trigonal AlGeP (space group P3m1, no. 156) was studied in DFT (r2SCAN), where its bulk elastic modulus equals 83 GPa. orthorhombic PdCu2Ag (space group Cmmm, no. 65) was studied in DFT (r2SCAN), where its bulk elastic modulus equals 151 GPa. monoclinic RbBa2P5O15 (space group Pc, no. 7) was studied in DFT (r2SCAN), where its bulk elastic modulus equals 42 GPa. Within DFT (r2SCAN), tetragonal Nb5V2 (space group I4/mmm, no. 139) is found to have a bulk elastic modulus of 146 GPa. Within DFT (r2SCAN), orthorhombic Ba2Zn2In (space group Immm, no. 71) is found to have a bulk elastic modulus of 27 GPa. Within DFT (r2SCAN), L21 ErAu2In is found to have a bulk elastic modulus of 107 GPa. trigonal MgZn2Sb2 (space group P-3m1, no. 164) was studied in DFT (r2SCAN), where its bulk elastic modulus equals 53 GPa. Within DFT (r2SCAN), orthorhombic Y4Au3Ge (space group Pmm2, no. 25) is found to have a bulk elastic modulus of 88 GPa.